First-principles data

formula; symmetry; case; method; D(E) averaged from about 0.4 eV below to about 0.4 eV above EF [states/eV per atom]
La2AsSe; Pmmn; neutral La vacancy (next to 2 As and 4 Se), 32-atom cell; EV93; 0.356